crystal  symmetry  case  method  remark  result
CsCl-type cobalt monosilicide  -  Pd_Co center, 1/16 substitution  N12  -  mean density of states in a window of roughly ±0.4 eV centred on EF 0.731 states/eV per atom; spin polarization P close to the Fermi level -28.87 %; maximum local spin moment 0.539 μ_B
LiBa4Ru3O12  Im-3m  neutral O vacancy (next to 1 Li and 1 Ru), 40-atom cell  GGA-PBEsol  not the ground state; doubtful: the cells may be in different spin or electronic states, so their differences needn't come from the stated change  mean density of states in a window of roughly ±0.4 eV centred on EF 0.533 states/eV per atom; spin polarization P close to the Fermi level 23.12 %; total spin moment ms of the cell 5.238 μ_B; maximum local spin moment 0.906 μ_B
Ni₃Pd₃Co₂  Cm, no. 8  -  HSE06  -  mean density of states in a window of roughly ±0.4 eV centred on EF 0.310 states/eV per atom; spin polarization P close to the Fermi level -29.21 %; maximum local spin moment 2.173 μ_B
SrGe3  I4/mmm  -  optB88-vdW  -  mean density of states in a window of roughly ±0.4 eV centred on EF 0.423 states/eV per atom